Computed values

DFT (r2SCAN) predicts that the (110) surface of AlN in F-43m (15.5 Å film) has a surface energy γ of 2.5 J/m².
PBE+D3(BJ) gives monoclinic In2SeS in C2/m a ΔE_f of -0.5 eV atom⁻¹.
hybrid DFT (HSE06) gives a neutral Ga vacancy (site 3 of 4) in InGa4AlP6 in P1 (24-atom cell) (remark: doubtful: the moment doesn't fit the electron count, so bands are partly filled on this k-mesh) a theoretical width of the largest electronic gap close to E_F of 1.064 eV, a theoretical electronic gap between occupied and empty levels of 0.000 eV, a total magnetization of the cell of 1.999 μ_B and a highest spin magnetic moment among all atomic sites of 0.246 μ_B.
Experimentally, FeCo (Pm-3m) has an ordered moment of 2.9 μB (for Fe, ordered alloy, neutron diffraction and magnetometer). optB88-vdW predicts that CsCl-type FeCo has a G_VRH of 80.17 GPa, a VRH Young's modulus of 208.9 GPa, a highest spin magnetic moment among all atomic sites of 2.794 μ_B, a Hill-averaged Poisson ratio of 0.303, a polycrystalline longitudinal sound velocity of 5.852 km/s and an isotropic aggregate V_S of 3.112 km/s.
DFT (r2SCAN) predicts that CdBiS2I in C2/m (remark: doubtful) has a harmonic average of the effective mass of holes over crystal directions of 0.581 mₑ.
PET-MAD-S 1.6 (machine-learned potential) predicts that the (11-20) surface plane of rhombohedral Au6Cu in R-3m (7.3 Å thick film) has a surface energy γ of 1.2 J/m².
PBE+D3(BJ) gives a neutral indium-on-antimony antisite in tetragonal In2SbBi in P4mm (32-atom simulation cell, with respect to the elemental phases) a ΔE_f of 0.4 eV.
WC predicts that a neutral vacant nitrogen site (site 2 of 4) in alpha-Si3N4 in P31c (28-atom supercell) has a total magnetization of the cell of 1 μ_B and a highest spin magnetic moment among all atomic sites of 0.048 μ_B.
r2SCAN+D3(BJ) gives an aluminum-for-germanium substitution in monoclinic GeS2 in C2/m (sublattice concentration 1/12) a total magnetization of the cell of 0.991 μ_B and a highest spin magnetic moment among all atomic sites of 0.100 μ_B.
DFT (PBEsol) gives Al substituting for Si (site 1 of 2) in Ge3Si3N8 in C2 (1 in 6) a lattice parameter a of 9.400 Å, a cell length b of 6.702 Å, a lattice parameter c of 6.588 Å, a ⟨d_NN⟩ (dopant site, 4-fold coordination) of 1.877 Å and a relative variation of the volume per atom of 1.514 %.
SevenNet-0+D3(BJ) (machine-learned potential) gives the (001) surface of GeSiO4 in P21/c (9.4 Å film) a surface energy γ of 1.9 J/m².
DFT (PBE) predicts that a neutral vacant fluorine site (site 1 of 2) in trirutile Li2TiF6 (36-atom supercell) has a total magnetization of the cell of 1 μ_B and a highest spin magnetic moment among all atomic sites of 0.378 μ_B.
revTPSS predicts that rhombohedral Zn2SnGeS6 in R3 (remark: doubtful: it includes the strain energy of another functional's geometry) has a mixing energy relative to ZnSnS3 and ZnGeS3 in the R3c structure of 5.769 meV/atom.
DFT (PBEsol) gives monoclinic W2HfSnS8 in C2/m a ΔE_f of -0.8 eV atom⁻¹.
rSCAN gives the (110) surface plane of tetragonal Ba2Te3 in I41md (4.7 Å thick film) an electron affinity (EA) of 3.0 eV.
optB88-vdW gives an atomically thin sheet of monoclinic BiSbTe3 in P2/m (layer count 1) an electron affinity (EA) of 4.5 eV.
Experimentally, undoped CuYO2 (phase not stated) has an optical gap of 3.5 eV. DFT (r2SCAN) gives a cadmium-for-copper substitution in delafossite CuYO2 in R-3m (doped with 25% cadmium) a theoretical width of the largest electronic gap close to E_F of 1.458 eV and a theoretical electronic gap between occupied and empty levels of 0.347 eV.
Experimentally, the (11-20) surface of Re (P63/mmc) has a work function of 5.08 eV (single crystal, (11-20) face, clean surface, field emission). DFT (r2SCAN) predicts that the (11-20) surface of hcp Re in P63/mmc (12.4 Å film) has a vacuum work function of 4.5 eV.
DFT (PBE) predicts that a titanium-for-niobium substitution in anti-NiAs-type NbN (doped with 12.5% titanium) has a density of states within about 0.4 eV of the Fermi energy of 0.280 states/eV per atom.
DFT (LDA) gives In substituting for B (site 1 of 3) in B3Al4NAs6 in Cm (1 in 9) (remark: doubtful: it includes the strain energy of another functional's geometry) an energy of substitution of -0.7 eV.
DFT (PBEsol) predicts that a neutral silicon-on-germanium antisite (next to 4 Ge) in monoclinic Ge2Si3 in Cm (30-atom supercell) has an average outward breathing displacement of the defect's nearest neighbours of -0.041 Å and a max. displacement of host atoms of 0.042 Å.
In the lab, SiO2 (phase not stated) shows a band gap of 9.0 eV (300 K). HSE06@PBE gives SiO2 in C2 a theoretical width of the largest electronic gap close to E_F of 7.534 eV and a theoretical electronic gap between occupied and empty levels of 7.534 eV.
DFT (PBEsol) predicts that trigonal TiSnSi2O8 in P3m1 (remark: doubtful: the cell and its end members may not have kept one structure) has a mixing energy relative to TiSi3O8 and TiSn3O8 in the P3m1 structure of 2.724 meV/atom.
PBEsol+D3 gives an antimony-for-magnesium substitution in trigonal MgCd2ZnO4 in P3m1 (sublattice concentration 1/4) (remark: doubtful: it includes the strain energy of another functional's geometry) an energy of substitution of 3.9 eV.